N-vacancy–2F complex near the interface of a Si2N2O overlayer on Si(001), 0.2 Å deep in Si, measured from interface 1; HISS (remark: one site in one model; not checked against measurements); binding energy (positive if bound) relative to 2 free F atoms (charge -1 before and after): 9.60 eV; binding energy (positive if bound) relative to 2 free F atoms (Fermi level at the CBM of Si): 10.07 eV
O vacancy with added 2 F near the interface of SiO2 on Si0.75Ge0.25(001) strained to Si, 0.4 angstroms inside the SiO2 (amorphous) from interface 1; DFT-r2SCAN (remark: one site in one model; not checked against measurements); binding energy (positive if bound) relative to 2 free F atoms (charge +2 before and after): 11.77 eV; binding energy (positive if bound) relative to 2 free F atoms (charge 0 before and after): 10.39 eV; binding energy (positive if bound) relative to 2 free F atoms (Fermi level at the VBM of Si0.75Ge0.25): 10.39 eV; binding energy (positive if bound) relative to 2 free F atoms (Fermi level at mid-gap of Si0.75Ge0.25): 10.39 eV; binding energy (positive if bound) relative to 2 free F atoms (Fermi level at the CBM of Si0.75Ge0.25): 10.39 eV